Computed values

Crystal & Space group & System & Functional & Computed energy band gap [eV] \\
\hline
Cu2InSn & Pmmn & (100) surface, 6.1 Å film & HSE06 & 0.00 \\